crystal, space group, system, method, remark, common logarithm of the vacancy content per matrix atom that puts half of the F in F–vacancy complexes at 100 °C, common logarithm of the vacancy content per matrix atom that puts half of the F in F–vacancy complexes at 400 °C, common logarithm of the vacancy content per matrix atom that puts half of the F in F–vacancy complexes at 800 °C
Ta₄N₅, "I4/m, #87", "F bound to the N vacancy, energetically most favorable N site", DFT-r2SCAN, not checked against measurements; includes the vacancy's move to another kind of site, -41.6, -23.0, -14.4